First-principles data

Formula & System & Functional & Remark & Result \\
\hline
amorphous SiO2 with 4.1 Si-CH3 per nm² & etch step (*O)3Si(CH3) + HF(g) + NH3(g) → (*O)3SiF + CH4(g) + NH3(g) (HF replacing CH3, with NH3 as the proton's relay), at the Si that starts bonded to O at 1.61, O at 1.64, O at 1.66 and C at 1.84 Å, whose 1.84 Å bond breaks, 1.45 nm² cell & r2SCAN+rVV10 & this method missed its lab check on barriers; a higher saddle may lie on the way; may include the release of crowding strain; one patch of a glass that a learned potential made; one site of one small amorphous model; the saddle covers only a later part of the step & intrinsic activation barrier (referenced to the adsorbed reactants) 1.65 eV; transition-state energy relative to the separated reactants 0.49 eV \\
bare Mo(110) & reaction SiH3(NiPr2) → C6H16NSi* + H* (by C-H scission; SiH3(NiPr2) = (diisopropylamino)silane), 1.12 nm² cell & RPBE//r2SCAN+rVV10 & r2SCAN+rVV10 missed its lab check on barriers & ΔE‡ (from the adsorbed state) 1.60 eV; transition-state energy relative to the separated reactants -0.18 eV \\
otherwise clean Si(001)-2×1 & reaction GeH2* → GeH* + H* (decomposition of an adsorbed fragment; the group's H moves to a surface Si atom that is bonded to its site) bridging neighbouring atoms of two dimers in one row (Si and Si), 2.36 nm² cell & RPBE//r2SCAN+rVV10 & r2SCAN+rVV10 missed its lab check on barriers; a state with two lone dangling bonds may have a lower, spin-polarized form & Ea 0.57 eV; reverse barrier 0.83 eV \\
amorphous InGaZnO4 with 6.9 OH per nm² & reaction O-SnBr3* + H2O → O-SnBr2(OH)* + HBr (co-reactant's ligand exchange; following O-H* + SnBr4 → O-SnBr3* + HBr; the grafted Sn is bonded to two O of the surface), 1.16 nm² cell & HSE06-D3(BJ)//r2SCAN+rVV10 & r2SCAN+rVV10 missed its lab check on barriers; a lower path may exist; one patch of a glass that a learned potential made; the barrier may be largely the molecule's release from another site; the saddle may be that of another motion & transition-state energy relative to the adsorbed state 1.77 eV; transition-state energy relative to the separated reactants 0.82 eV; reverse barrier relative to an intermediate state 0.37 eV; overall activation energy, largest rise from any state to a later one, with desorption included 2.17 eV \\
strained Si0.5Ge0.5(001)-(2×1):Cl, lattice-matched in plane to Si (strain −2.0%) & reaction H2(g) + Cl* → H* + HCl(g) (exchange with a surface group; the two bonds swap partners) at a surface Si atom, 2.36 nm² supercell & RPBE//r2SCAN+rVV10 & not checked against measurements; one random arrangement of the alloy & transition-state energy relative to the adsorbed state 2.28 eV; transition-state energy relative to the separated reactants 2.29 eV; barrier for the back reaction of the adsorbed products 1.78 eV \\
amorphous Si3N4 substrate covered with NH2 at 4.3 per nm² and NH at 4.3 per nm² & etch step (*N)3Si(NH2) + HF(g) + H2O(g) → (*N)2SiF(NH2) + *NH + H2O(g) (HF breaking the Si-N back bond, with H2O as the proton's relay), surface Si with pre-reaction bonds to N of 1.73, 1.73, 1.79 and 1.79 Å, of which the 1.79 Å one breaks, lateral cell area 1.16 nm² & HSE06-D3(BJ)//r2SCAN+rVV10 & r2SCAN+rVV10 missed its lab check on barriers; a higher saddle may lie on the way; a lower path may exist; its edge-sharing tetrahedra may be unusually reactive; one patch of a glass that a learned potential made; one site of one small amorphous model; the surface is metastable, as it has a lower form & intrinsic activation barrier (referenced to the adsorbed reactants) 1.34 eV; transition-state energy relative to the separated reactants -0.35 eV; transition-state energy relative to the adsorbed products 0.66 eV \\
bare TiN(100) & reaction Ru(dmbd)(CO)3 → Ru(dmbd)(CO)2* + CO* (Ru(dmbd)(CO)3 = tricarbonyl(2,3-dimethylbutadiene)ruthenium) at a full inhibitor layer of butylphosphonic acid (bound by BuPO3H2 → PC4H10O3* + ½ H2; 5.6 per nm²), less one molecule per cell,, 1.78 nm² cell & rev-vdW-DF2//r2SCAN+rVV10 & not checked against measurements; from a constrained structure, not a true saddle; its electronic state is in doubt & ΔE‡ (from the adsorbed state) 4.89 eV \\
amorphous Al2O3 with 7.2 OH/nm² & reaction O-H* + Mo(NMe2)4 → O-Mo(NMe2)3* + HNMe2 (Mo(NMe2)4 = tetrakis(dimethylamido)molybdenum), surface cell area 1.11 nm² & optB88-vdW//r2SCAN+rVV10 & r2SCAN+rVV10 missed its lab check on barriers; a lower path may exist; a lower, reacted state exists; a structure isn't fully relaxed; one patch of a glass that a learned potential made; the slab has a lower form & ΔE‡ (from the adsorbed state) 0.31 eV \\
otherwise clean GaAs(110) & reaction AsH2* → AsH* + H* (decomposition of an adsorbed fragment; the group's H moves to a surface As atom that is three or more bonds from its site, and its As atom bonds to a surface As atom that is three or more bonds from its site) at two bonded surface atoms (Ga-AsH2 and As-H), 1.35 nm² cell & RPBE//r2SCAN+rVV10 & r2SCAN+rVV10 missed its lab check on barriers; a lower path may exist & Ea 1.55 eV; reverse barrier 0.05 eV \\
AlN(0001) with 3/4 ML NH2 and 1/4 ML NH3 on the top-layer Al atoms & reaction Mo(CO)6 → Mo(CO)5* + CO, surface cell area 1.00 nm² & optB88-vdW//r2SCAN+rVV10 & r2SCAN+rVV10 missed its lab check on barriers; the polar slab has an unscreened field & ΔE‡ (from the adsorbed state) 1.35 eV; transition-state energy relative to the separated reactants 0.81 eV \\
clean Ge0.875Sn0.125(001)-(2×1), coherently strained to the Ge lattice constant (−1.9%) & reaction Si2H6(g) → Si2H5* + H* (dissociative adsorption) at the two atoms of one dimer (bare Ge and bare Ge), 2.56 nm² supercell & rev-vdW-DF2//r2SCAN+rVV10 & r2SCAN+rVV10 missed its lab check on barriers; one random arrangement of the alloy & transition-state energy relative to the adsorbed state 0.61 eV; transition-state energy relative to the separated reactants 0.16 eV; reverse barrier 1.49 eV; ΔE‡_overall, largest rise from any state to a subsequent one 0.61 eV \\
fluorine-terminated bixbyite-type In2O3(111) with a F surface density of 3.4 nm⁻² & ligand transfer F* + SiCl2(CH3)2 → Cl* + SiFCl(CH3)2, which hands Cl to a top In atom (originally bonded to 3 O and 3 F), 1.78 nm² supercell & ωB97M-V//r2SCAN+rVV10 & r2SCAN+rVV10 missed its lab check on barriers & ΔE‡ relative to the adsorbed state 0.76 eV; transition-state energy relative to the separated reactants 0.27 eV; ETS − E_products(ads) 1.65 eV; overall energy barrier, desorption included (largest energy rise from any state to any later state) 0.76 eV \\